Simulation summary

Formula, System, Theory, Remark, Result
surface reaction CH₂C(C)CC(CH)CH₂_ads → CH₂C(C)CC(CH)CH_ads + H_ads on single-crystal Ru(101̄5), -, harmonic transition-state theory on r2SCAN+rVV10//rev-vdW-DF2, the same calculation in rev-vdW-DF2 missed its lab check on barriers, "200 °C forward rate constant, log10(k/s⁻¹) 3.0; 300 °C forward rate constant, log10(k/s⁻¹) 4.7; 400 °C forward rate constant, log10(k/s⁻¹) 6.0; lg(k_rev/s⁻¹) at 300 °C, site-normalised, unit coverages 7.4"
elementary step MoOCl₄* → MoCl₄* + O* on H-covered Mo(110) with 5.3 preadsorbed H atoms per nm², simulation cell of 1.12 nm² in the surface plane, harmonic transition-state theory on r2SCAN+rVV10//rev-vdW-DF2, "the same calculation in rev-vdW-DF2 missed its lab check on clean surfaces' barriers; an adsorbed state may be short-lived; it may split as it lands; the saddle has no imaginary mode on a rigid slab; may be too fast, as any rise to the separated fragments isn't counted", "200 °C forward rate constant, log10(k/s⁻¹) 12.4; 300 °C forward rate constant, log10(k/s⁻¹) 12.4; 400 °C forward rate constant, log10(k/s⁻¹) 12.4"